1. CaIrP [I4₁md, #109]: r2SCAN meta-GGA imaginary part of the dielectric constant due to interband transitions at 3 eV 9.2, imaginary part of the dielectric constant due to interband transitions at 5 eV 4.0